Calculated properties

compound  space group  system  theory  remark  result  observed
CaCdPt5Zn5  P3m1  -  WC  -  calculated E$_{gap}$ 0.00 eV  -
Ca6O4SeS  P-3m1  -  SevenNet-0 (machine-learned potential)  -  C44 51.11 GPa  -
lithium indium ditelluride  No. 156  +0.75% biaxial strain in the (0001) plane  PBEsol  without LO-TO splitting  maximum zone-center phonon frequency (no LO-TO splitting) 364 cm-1  -
CuAg$_2$O$_2$  No. 166  -  PBE  -  cell volume per atom 12.5 Å³ per atom  -
HfZrSe4  C2/m  +0.5% biaxial strain in the (100) plane  r2SCAN+rVV10  -  strain energy 0.557 meV per atom; mean biaxial stress (tension positive) 0.699 GPa  -
hafnium titanate  No. 115  on the lattice of HfZrO4  PBEsol  -  calculated E$_{gap}$ 2.06 eV  HfTiO4 (orthorhombic, Pbcn): optical gap 3.42 eV (film, annealed, indirect allowed transition, XPS Hf:Ti 0.38:0.62, optical absorption)
Zn$_2$Be$_2$S$_3$Se  No. 156  -  GLLB-SC  -  calculated E$_{gap}$ 3.37 eV  -
BiSb3Se3Te3  R3m  at 4.5 GPa  LDA  -  cell volume per atom 26.7 Å³ per atom  -